rev-vdW-DF2 predicts that the band of the antisymmetric C-H stretch of CH2 bonded to Al and C (mixed with the antisymmetric C-H stretch of CH3 bonded to C; one mode per cell) at the reacting site after the step O-H* + AlEt3 → O-AlEt2* + C2H6 on hydroxylated m-HfO2(-111) with 2.3 terminal and 2.3 bridging OH groups per nm² (in-plane cell area of 1.3 nm²) (remark: not checked against measurements; the product may have lower forms) has an absolute IR intensity A per cell (E-field perpendicular to the surface) of 0.0 km/mol.
PBEsol with a finer k-mesh on r2SCAN+rVV10 geometries gives FE Hf0.5Zr0.5O2(111) (Pca2_1) between (111)-oriented iridium plates with no voltage across them (6 cation planes thick, ordered alloy, fcc Ir strained to fit the film, abrupt single-domain model, polarization counted from cubic fluorite, with 1/2 O removed and 1/2 N added for each outermost cation at its top interface, polarized toward the top interface) (remark: the same calculation in HSE06 missed its lab check) a Φn (P pointing away from the interface) of 1.80 eV, a φBn at the interface where P points from the film into the electrode of 1.49 eV, a Φp (P pointing away from the interface) of 2.21 eV and a hole injection barrier at the electrode to which the polarization points of 2.52 eV.
r2SCAN ΔSCF on r2SCAN+rVV10 geometries gives a C atom (bonded to 2 H and 2 C; one of 2 alike) of intact adsorbed (benzene)(1,3-cyclohexadiene)ruthenium on bare Ru(0001) surface (adsorbate coverage of 0.99 per nm²) (remark: not checked against measurements; partly dissociated, with a bond stretched by over 18%; the hole is probably overscreened in this small cell; a charge-transfer final state, so the main line may lie higher) a core-level C 1s binding-energy shift (relative to C bonded to 2 H and 2 C in gaseous Ru(C6H6)(chd), after adding the adsorbate-free surface's work function) of 0.28 eV.
ωB97X-D3(BJ) gives the gas-phase proton-transfer reaction SiBr2I2 + HI → SiBrI3 + HBr a reaction entropy change ΔS at 298 K and a pressure of 1 bar of -4.8 J/(mol K) and a ZPE correction to ΔH_rxn of 1.1 kJ mol⁻¹.